DFT results

Formula & Space group & Functional & Shear modulus G [GPa] & Young's modulus [GPa] \\
\hline
Mn2Pd5Sn & Pbam & r2SCAN & 57 & 152 \\
calcium zirconium antimonide (CaZrSb2) & Fd-3m, cubic & r2SCAN & 35 & 87 \\
tetragonal O4SrW & - & r2SCAN+U & 35 & 91 \\
B2C6Ta7 & P-3m1, trigonal & r2SCAN & 225 & 553 \\
As2I9Sb & P3, trigonal & r2SCAN+rVV10 & 7 & 16 \\
Au16C18PSZr36 & Pm, monoclinic & r2SCAN & 60 & 159 \\
NaTa2Sb & P4/nmm & r2SCAN+rVV10 & 25 & 64 \\
lanthanum tantalum vanadium oxide (LaTa2VO9) & P21, monoclinic & r2SCAN & 79 & 197 \\
Bi2O8TeTi & P-1, triclinic & r2SCAN & 64 & 157 \\
Nd3PbS8Sb4Se4 & P1, triclinic & r2SCAN+rVV10 & 22 & 57 \\
Sb4Se5Te & Pmn21, orthorhombic & r2SCAN+rVV10 & 13 & 35 \\
cesium titanium telluride (Cs2TiTe3) & Cmcm, orthorhombic & r2SCAN+rVV10 & 6 & 17 \\
Ga2S2Sc4Si2SrY & Pmmn, orthorhombic & PBEsol & 58 & 141 \\
Ba8Ti4O15(O2) & P1 & r2SCAN & 29 & 76 \\
intermetallic CaPd6Ag & P4/mmm, tetragonal & r2SCAN & 40 & 108 \\
magnesium tin telluride (Mg22SnTe24) & P1, triclinic & r2SCAN+rVV10 & 13 & 34 \\
W2Re & C2/m & r2SCAN & 151 & 393 \\
Ge9Si6Sn & F-43m, cubic & r2SCAN & 58 & 139 \\
intermetallic NbPd3 & Pmmn, orthorhombic & r2SCAN & 73 & 196 \\
CsCuMoS4 & I-4 & r2SCAN & 11 & 28 \\
zirconium tin carbide (Zr6Sn3C4) & P63/mmc, hexagonal & r2SCAN & 93 & 229 \\
zinc beryllium selenide (ZnBe2Se3) & Cc, monoclinic & r2SCAN & 46 & 114 \\
nickel gallium germanide (Ni3Ga2Ge) & P-3m1, trigonal & r2SCAN & 39 & 108 \\
lanthanum nickel silicide (LaNiSi2) & Cmcm, orthorhombic & LDA & 75 & 188 \\